DFT results

LAK on r²SCAN geometries gives R3m InGaZnO4 with Pb substituted for 6.25% of the Zn atoms (7.7×10²⁰ cm⁻³) (crystal with Ga and Zn in separate layers, periodic array of neutral dopants, at the undoped r2SCAN lattice, site symmetry m, no spin-orbit coupling) (remark: not checked against measurements) a calculated Pb s gap-level centroid, E − E_VBM of 1.25 eV, a calculated lower bound of the Pb s defect band in the gap, referenced to the VB edge of 1.22 eV, a calculated top of the lead s level in the band gap relative to the valence band maximum of 1.28 eV, a Pb s gap-state filling of 100 % and a Pb character of the Pb s-like in-gap state of 28 %.